{"formula": "β-phase Si3N4 (0001) surface functionalized with NH2 at 6.0 groups/nm² and NH at 6.0 groups/nm²", "case": "etch step (*N)2(*NH)SiF + HF(g) → (*N)2SiF2···*NH2 (HF adding across the Si-N back bond (to *NH); biaxially strained by +4%), 1.62 nm² cell", "xc": "transition-state theory on HSE06-D3(BJ)//r2SCAN+rVV10 with a ωB97M-V cluster correction", "remark": "r2SCAN+rVV10 missed its lab check on barriers; a higher saddle may lie on the way", "common logarithm of the rate coefficient in s⁻¹ for crossing the barrier from the adsorbed state at 25 °C": -11.7, "common logarithm of the rate coefficient in s⁻¹ for crossing the barrier from the adsorbed state at 250 °C": -1.4, "common logarithm of the rate coefficient in s⁻¹ for crossing the barrier from the adsorbed state at 600 °C": 4.1}
{"formula": "(101) face of α-cristobalite (SiO2) bearing 4.9 single silanols (≡Si–OH) per square nanometre", "case": "reaction Zn-O-H* + ZrCl4 → Zn-O-ZrCl3* + HCl (next cycle's ligand exchange; following O-H* + ZnMe2 → O-ZnMe* + CH4 and then O-ZnMe* + H2O → O-Zn(OH)* + CH4; the grafted Zn is bonded to one O and one OH of the surface), 1.63 nm² cell", "xc": "transition-state theory on RPBE//r2SCAN+rVV10", "remark": "r2SCAN+rVV10 missed its lab check on barriers", "common logarithm of the rate coefficient in s⁻¹ for reaction from the adsorbed state at T = 100 °C": 4.0, "common logarithm of the rate coefficient in s⁻¹ for reaction from the adsorbed state at T = 200 °C": 6.0, "common logarithm of the rate coefficient in s⁻¹ for reaction from the adsorbed state at T = 300 °C": 7.2, "common logarithm of the rate coefficient in s⁻¹ for reaction from the adsorbed state at T = 400 °C": 8.2}
{"formula": "Ge(001)-(2×1)-H surface", "case": "reaction H* + H* → H2(g) (recombinative desorption) at facing atoms of two dimer rows (Ge-H and Ge-H), 2.56 nm² cell", "xc": "transition-state theory on r2SCAN+rVV10", "remark": "this method missed its lab check on barriers", "common logarithm of the reaction rate constant over the barrier (s⁻¹) at T = 300 °C": -4.2, "common logarithm of the reaction rate constant over the barrier (s⁻¹) at T = 400 °C": -1.6, "common logarithm of the reaction rate constant over the barrier (s⁻¹) at T = 500 °C": 0.4}
{"formula": "clean GaAs(111)B-2×2", "case": "reaction PH2C(CH3)3(g) → PHC(CH3)3* + H* (dissociative adsorption) at two atoms of one trimer (bare As and bare As), 1.66 nm² cell", "xc": "transition-state theory on rev-vdW-DF2//r2SCAN+rVV10", "remark": "r2SCAN+rVV10 missed its lab check on barriers", "log10 of the rate coefficient in s⁻¹ for crossing the barrier out of the adsorbed state at 400 °C": -2.2, "log10 of the rate coefficient in s⁻¹ for crossing the barrier out of the adsorbed state at 550 °C": 0.6, "log10 of the rate coefficient in s⁻¹ for crossing the barrier out of the adsorbed state at 700 °C": 2.5}
{"formula": "pristine TiN(100) surface", "case": "reaction AlMe2(OiPr) → AlMe(OiPr)* + Me* (dissociative adsorption), 1.16 nm² cell", "xc": "transition-state theory on RPBE//r2SCAN+rVV10", "remark": "r2SCAN+rVV10 missed its lab check on barriers; its electronic state is in doubt", "log10 of the rate coefficient in s⁻¹ for crossing the barrier out of the adsorbed state at 100 °C": -10.6, "log10 of the rate coefficient in s⁻¹ for crossing the barrier out of the adsorbed state at 200 °C": -5.5, "log10 of the rate coefficient in s⁻¹ for crossing the barrier out of the adsorbed state at 300 °C": -2.2, "log10 of the rate coefficient in s⁻¹ for crossing the barrier out of the adsorbed state at 400 °C": 0.1}
{"formula": "otherwise clean Si0.5Ge0.5(001)-2×1, strained to the lattice of Si (−2.0%)", "case": "reaction SiH2Cl* → SiH2* + Cl* (decomposition of an adsorbed fragment; the group's Cl moves to a surface Si atom that is three or more bonds from its site, and its Si atom bonds to a surface Si atom that is two bonds from its site) at the two atoms of one dimer (Si-SiH2Cl and Si-Cl), 2.36 nm² cell", "xc": "transition-state theory on r2SCAN+rVV10", "remark": "this method missed its lab check on barriers; a state with two lone dangling bonds may have a lower, spin-polarized form; one random arrangement of the alloy; the reference surface relaxed to a lower form", "common logarithm of the reaction rate constant over the barrier (s⁻¹) at T = 400 °C": 7.5, "common logarithm of the reaction rate constant over the barrier (s⁻¹) at T = 600 °C": 8.5, "common logarithm of the reaction rate constant over the barrier (s⁻¹) at T = 800 °C": 9.2, "common logarithm of the reaction rate constant over the barrier (s⁻¹) at T = 1000 °C": 9.6}
{"formula": "clean Si(001)-2×1", "case": "reaction SiHCl3(g) → SiCl3* + H* (dissociative adsorption) at facing atoms of two dimer rows (bare Si and bare Si), 2.36 nm² cell", "xc": "transition-state theory on HSE06-D3(BJ)//r2SCAN+rVV10", "remark": "r2SCAN+rVV10 missed its lab check on barriers; a bare dimer is flat rather than buckled in some state; a spin crossing wasn't calculated", "common logarithm of the rate coefficient in s⁻¹ for reaction from the adsorbed state at T = 800 °C": 8.4, "common logarithm of the rate coefficient in s⁻¹ for reaction from the adsorbed state at T = 1000 °C": 9.1}
{"formula": "amorphous InGaZnO4 surface bearing 6.9 OH groups per nm²", "case": "reaction O-SiCl3* + H2O → O-SiCl2(OH)* + HCl (co-reactant's ligand exchange; following O-H* + SiCl4 → O-SiCl3* + HCl; the grafted Si is bonded to one O of the surface), 1.16 nm² cell", "xc": "transition-state theory on ωB97M-V//r2SCAN+rVV10", "remark": "r2SCAN+rVV10 missed its lab check on barriers; a lower path may exist; one patch of a glass that a learned potential made", "log10 of the rate coefficient in s⁻¹ for crossing the barrier out of the adsorbed state at 300 °C": 0.9, "log10 of the rate coefficient in s⁻¹ for crossing the barrier out of the adsorbed state at 400 °C": 2.5}
{"formula": "uncovered Al(111) surface", "case": "reaction Cl* + SiH3* → SiH3Cl (ligand's removal by a reducing agent's fragment; following SiH3Cl → SiH3* + Cl*; the grafted Si is bonded to one Al of the surface), 1.10 nm² cell", "xc": "transition-state theory on RPBE//r2SCAN+rVV10", "remark": "not checked against measurements", "common logarithm of the reaction rate constant over the barrier (s⁻¹) at T = 100 °C": -3.6, "common logarithm of the reaction rate constant over the barrier (s⁻¹) at T = 200 °C": -0.4, "common logarithm of the reaction rate constant over the barrier (s⁻¹) at T = 300 °C": 1.8, "common logarithm of the reaction rate constant over the barrier (s⁻¹) at T = 400 °C": 3.3}